Within HSE06, interstitial H near the interface of SiO2 on the polar faces of Al0.25Ga0.75N (2.6 Å into the Al0.25Ga0.75N from interface 2, the N face, (000-1), of Al0.25Ga0.75N against SiO2, bonded to 1 N at charge +1, bonded to 3 Al at charge -1) (remark: one site in one model; one charge is only metastable; the H stays a proton, with its electrons on the stack's own atoms; this method missed its lab check) is found to have a thermodynamic charge transition level ε(+1/0) referenced to the Al0.25Ga0.75N valence band maximum of 3.82 eV, a CTL (+1/0) depth below the Al0.25Ga0.75N CBM of -0.10 eV, an ε(+1/0) − E_VBM, a-SiO2 of 4.73 eV and a depth of the (+1/0) defect level below the conduction band edge of amorphous SiO2 of 2.74 eV.